* wurtzite Al0.75Sc0.25N with B on 8.33% of the cation sites, stress-free, one quasi-random Al32Sc12B4N48 cell, uniform polarization reversal through the layered hexagonal structure: r²SCAN+rVV10 (remark: this method missed its lab check; real films switch at far lower fields) Ec (intrinsic, max. path slope, forward) 21.3 MV/cm, backward intrinsic coercive field (maximum-slope estimate from the switching path) 23.8 MV/cm
* polar orthorhombic (Pca21) HfO2 with Gd on 3.12% of the cation sites, Sc on 3.12% of the cation sites and compensating vacancies on 1.56% of the O sites, stress-free, one quasi-random Hf30GdScO63 cell, uniform polarization reversal with oxygen crossing the cation planes, through Pbcm: DFT (LDA) (remark: the same calculation in r2SCAN+rVV10 missed its lab check; real films switch at far lower fields) Ec (intrinsic, max. path slope, forward) 19.3 MV/cm, backward intrinsic coercive field (maximum-slope estimate from the switching path) 19.0 MV/cm
* ZrO2, polar orthorhombic phase (Pca21), (111)-oriented film under -2% epitaxial (biaxial) strain, coherent polarization switching through the tetragonal phase: DFT-PBEsol (remark: the same calculation in r2SCAN+rVV10 missed its lab check; real films switch at far lower fields) Ec (intrinsic, max. path slope, forward) 8.8 MV/cm, backward intrinsic coercive field (maximum-slope estimate from the switching path) 8.7 MV/cm
* polar Pca2₁ ZrO2 containing Mg on 3.12% of cation sites together with compensating O-site vacancies on 1.56% of O sites, (001) film with εxx = εyy = -1% in the film plane, one Zr31MgO63 SQS supercell, homogeneous reversal, former spacer layers carrying the polarization afterwards and former polar layers acting as spacers: DFT (LDA) (remark: the same calculation in r2SCAN+rVV10 missed its lab check; real films switch at far lower fields) Ec (intrinsic, max. path slope, forward) 8.9 MV/cm, backward intrinsic coercive field (maximum-slope estimate from the switching path) 6.8 MV/cm
* polar Pca2₁ Hf0.5Zr0.5O2 containing Ca on 3.12% of cation sites together with compensating O-site vacancies on 1.56% of O sites, (001) layer under equibiaxial strain of -3%, one Zr16Hf15CaO63 special quasi-random cell, domain-wall-free polarization reversal through the tetragonal phase: DFT (r2SCAN) (remark: the same calculation in r2SCAN+rVV10 missed its lab check; real films switch at far lower fields) Ec (intrinsic, max. path slope, forward) 11.0 MV/cm, backward intrinsic coercive field (maximum-slope estimate from the switching path) 8.6 MV/cm
* polar o-ZrO2 with 6.25% of the cations replaced by Ge, zero external stress, single Zr30Ge2O64 SQS cell, concerted ferroelectric switching by O migration across the cation layers via Pbcm: r²SCAN+rVV10 (remark: this method missed its lab check; real films switch at far lower fields) Ec (intrinsic, max. path slope, forward) 16.4 MV/cm, backward intrinsic coercive field (maximum-slope estimate from the switching path) 16.3 MV/cm
* polar orthorhombic (Pca21) ZrO2 with Sc on 6.25% of the cation sites, compensating vacancies on 1.56% of the O sites and uncompensated vacancies on 1.56% of the O sites, stress-free, one quasi-random Zr30Sc2O62 cell, uniform polarization reversal through the tetragonal structure: DFT (r2SCAN) (remark: the same calculation in r2SCAN+rVV10 missed its lab check; real films switch at far lower fields) Ec (intrinsic, max. path slope, forward) 8.5 MV/cm, backward intrinsic coercive field (maximum-slope estimate from the switching path) 7.7 MV/cm
* Zn-substituted wurtzite GaN, 6.25% on cation sites, with 2.08% of N sites vacant to compensate, zero pressure, single Ga45Zn3N47 SQS realization, uniform (no nucleation or domain walls) switching through the layered hexagonal structure: DFT (r2SCAN) (remark: the same calculation in r2SCAN+rVV10 missed its lab check; real films switch at far lower fields) Ec (intrinsic, max. path slope, forward) 41.8 MV/cm, backward intrinsic coercive field (maximum-slope estimate from the switching path) 41.8 MV/cm
* wurtzite AlN doped with 8.33% Gd on the cation sites, (0001)-oriented film at -2% epitaxial strain, biaxial, one Al44Gd4N48 special quasirandom structure, uniform switching through the hexagonal layered (h-BN-type) phase: r²SCAN+rVV10 (remark: this method missed its lab check; real films switch at far lower fields) Ec (intrinsic, max. path slope, forward) 46.3 MV/cm, backward intrinsic coercive field (maximum-slope estimate from the switching path) 46.2 MV/cm
* polar orthorhombic (Pca21) ZrO2 with Y on 6.25% of the cation sites and compensating vacancies on 1.56% of the O sites, (111) film at -3% biaxial strain, one quasi-random Zr30Y2O63 cell, uniform polarization reversal with the polar and spacer layers swapping roles: DFT-PBEsol (remark: the same calculation in r2SCAN+rVV10 missed its lab check; real films switch at far lower fields) Ec (intrinsic, max. path slope, forward) 10.2 MV/cm, backward intrinsic coercive field (maximum-slope estimate from the switching path) 6.9 MV/cm
* polar Pca2₁ ZrO2 containing Sr on 3.12% of cation sites together with compensating O-site vacancies on 1.56% of O sites, (001) film with εxx = εyy = 0% in the film plane, one Zr31SrO63 SQS supercell, homogeneous reversal, former spacer layers carrying the polarization afterwards and former polar layers acting as spacers: r²SCAN+rVV10 (remark: this method missed its lab check; real films switch at far lower fields) Ec (intrinsic, max. path slope, forward) 8.8 MV/cm, backward intrinsic coercive field (maximum-slope estimate from the switching path) 7.2 MV/cm
* Pca21-phase Hf0.5Zr0.5O2 with W on 6.25% and vacancies on 3.12% of the cation sites, the vacancies compensating the dopant charge, zero external stress, single Zr15Hf14W2O64 SQS cell, concerted ferroelectric switching by O migration across the cation layers via Pbcm: DFT-PBEsol (remark: the same calculation in r2SCAN+rVV10 missed its lab check; real films switch at far lower fields) Ec (intrinsic, max. path slope, forward) 17.3 MV/cm, backward intrinsic coercive field (maximum-slope estimate from the switching path) 21.2 MV/cm